Calculated properties

- Co$_{2}$Ni(001) surface in I4$_{1}$/amd, no. 141, t$_{film}$ = 10.3 Å: GGA-PBEsol N(E) within ~0.2 eV of E$_{F}$ 1.162 states/eV per atom, largest local spin magnetic moment μ$_{spin}$ 1.910 μ_B
- CuRh in I4$_{1}$/amd, no. 141, neutral copper-on-rhodium antisite ($\mathrm{Cu_{Rh}}$), 32 atoms/cell: GGA-PBEsol N(E) within ~0.4 eV of E$_{F}$ 1.153 states/eV per atom
- BeO in P42/mnm: SOGGA11 absorption edge at α = 10 μm⁻¹ 8.227 eV, 589 nm reflectivity 6.851 %, refractive index at 589 nm 1.709, k (589 nm) 0.000, refractive index at 193 nm 1.876, k (193 nm) 0.000; vs experimental value: BeO (bromellite (wurtzite type), P63mc): refractive index 1.719 (at 589 nm)
- Ga$_{3}$Sr$_{2}$(100) surface in Fdd2, no. 43, t$_{film}$ = 7.8 Å: HSE06 (remark: doubtful: it includes the strain energy of another functional's geometry) surface energy per unit area 0.7 J m-2